Computed values

With GGA-PBEsol, we obtain for hexagonal MoSiC2 [P63mc] (+2% biaxial strain in the (0001) plane) a strain component in the direction normal to (0001) of -1.093 %.
With revPBE, we obtain for tetragonal ordered SrHf0.5Ti0.5O3 [P4/mmm] (remark: doubtful: it includes the strain energy of another functional's geometry) a ΔH_f of -3.21 eV/atom.